Compound, Space group, System, Method, Remark, Result
ScGeSbS4, #67, -, PET-OMat-S (machine-learned potential), -, bulk modulus 62 GPa
ordered Ga1.5Al0.5O3, #8, -2% strain applied along the [010] axis, PBEsol, -, mean electron effective mass 0.28 m_e
Pb2SeCTe5, #156, in the unit cell of Ge2SeCTe5, HSE06, "doubtful: the step to a band edge, which was taken from another method's bands, may not hold here", calculated band gap 0.00 eV
W3Hf2Si10, #12, -, PET-OMat-S (machine-learned potential), -, lowest optical phonon at the zone centre (negative if imaginary) 73.60 cm⁻¹